DFT results

We ran TASK on CsInTe2 (Ama2) and found that its hole mass (harmonic mean over directions) is 0.754 m_e.